crystal, symmetry, system, theory, remark, net unpaired spin inside the atomic Voronoi polyhedron [electrons]
HfO2, Pca21, "Zr on Hf's site next to a vacancy of O, charge +1, spin 1/2, on the O site with 3 Hf at a mean 2.10 Å, about C1 symmetry, nucleus: Hf with 7 O at 2.04 to 2.26 Å, 6.43 Å from the atom with the most spin", DD-PBE0 on HSE06 geometries, the electron may be partly the host's own, 0.005
3C-SiC, F-43m, "Ni on Si's site, 3C polytype, charge -1, spin 3/2, about Td symmetry, nucleus: Ni with 4 C at 1.98 Å, part of the defect and with the most spin", DD-PBE0 on HSE06 geometries, -, 1.597